According to RPBE, a Si interstitial in rhodium silicide (RhSi) (No. 62) (remark: not checked against measurements) has an effective defect formation energy in the stoichiometric compound at 300 °C of 2.78 eV.